DFT results

compound, symmetry, case, functional, result
Ti1 W3, #71, (001) facet, r²SCAN, surface energy γ 3.18 J/m2
Ni13FeO14, P-1, -, r2SCAN+U, bulk modulus B 210 GPa
C8 Sc3 Zr6, #148, -, r²SCAN, D_calc 5.43 g/cc; cohesive energy 7.14 eV/atom; density of states at the Fermi level 0.111 per eV per atom
TiO2(B), -, -, HSE, net magnetic moment μ 0.00 μB/atom